Simulation summary

TiTaC (#74), (110) face, d_slab = 8.7 Å | GGA-PBEsol | mean distance to the nearest neighbour 2.103 Å | distance between the film's outermost nuclei 6.764 Å | shortest distance between two atoms 2.081 Å
LiCd (#227) | GGA-PBEsol | density of states within about 0.4 eV of the Fermi level 0.324 states/eV per atom